First-principles data

crystal & symmetry & functional & remark & magnetic moment [μB per atom] \\
\hline
V5O6 & C2/m & HSE & - & 0.00 \\
LuInF6 & R-3 & r²SCAN & - & 0.00 \\
GdBi7MnGe7Te20 & #8 & r2SCAN+rVV10 & the magnetic order is undecided & 0.33 \\
Tl2AlF5 & #123 & r²SCAN & - & 0.00 \\
Lu3Ir4Si4 & #71 & LDA & - & 0.00 \\
anti-Ruddlesden–Popper Ca4As2O & #139 & r²SCAN & - & 0.00 \\
CsSrHf6N9 & #149 & r²SCAN & - & 0.00 \\
LaMoN3 & #15 & r²SCAN & - & 0.00 \\
Zr3AlC2 MAX phase & - & r²SCAN & - & 0.00 \\
AgInSnSe2S2 & #74 & r²SCAN & - & 0.00 \\
CuMg2InSe4 & #8 & r2SCAN+rVV10 & - & 0.00 \\
Be31InPTe31 & #8 & r²SCAN & - & 0.00 \\
NbWO5 & #15 & r2SCAN+U & - & 0.00 \\
Ni16CuSn3GePTeSe & #107 & r²SCAN & - & 0.00 \\
NiAgAl2 & #225 & r²SCAN & - & 0.00 \\
Ta17Se3S4 & C2/m & r²SCAN & - & 0.00 \\
CuGe & #198 & r²SCAN & - & 0.00 \\
Mg2SnI6 & #162 & r2SCAN+rVV10 & - & 0.00 \\
BaAl2Te4 & #97 & r2SCAN+rVV10 & - & 0.00 \\
PrAu2Ga2 & #129 & r²SCAN & 4f moments left out & 0.00 \\
Tl2VF7 & #227 & r²SCAN & - & 0.00 \\
ScSbO3 & #62 & HSE06+D3 & - & 0.00 \\
BaGaAsO & #63 & r2SCAN+rVV10 & - & 0.00 \\
lead nickelate & #62 & HSE & the magnetic order is undecided & 0.00 \\
AuV2O6 & #2 & r2SCAN+U & - & 0.00 \\
β-TeO2 & Pbca & r²SCAN & - & 0.00 \\
Ag3MgAlSiO6 & #188 & r²SCAN & - & 0.00 \\
rocksalt yttrium arsenide & #225 & r2SCAN+rVV10 & - & 0.00 \\
HfPd3 & #139 & r²SCAN & - & 0.00 \\
Ru2IrPt2Au2 & #62 & r²SCAN & - & 0.00 \\
iridarsenite (iridium diarsenide) & - & r²SCAN & - & 0.00 \\
Sr6PdTi5V12O48 & #2 & r²SCAN & - & 0.00 \\